First-principles data

crystal & symmetry & case & theory & average isomer shift relative to CaSnO$_3$ or SnO$_2$ [mm/s] \\
\hline
La$_3$Fe$_2$Sn$_4$ & C2/m & 119Sn Mössbauer spectrum & r²SCAN & 1.89 \\
Na$_4$Sn$_4$(C$_2$O$_4$)$_3$F$_6$ & P$\bar{1}$ & 119Sn Mössbauer spectrum & r²SCAN & 3.28 \\
SrSn$_2$Se$_4$ & Pnma & 119Sn Mössbauer spectrum & r2SCAN+rVV10 & 2.76 \\
La$_3$Co$_2$Sn$_3$ & C2/m & 119Sn Mössbauer spectrum & r²SCAN & 1.93 \\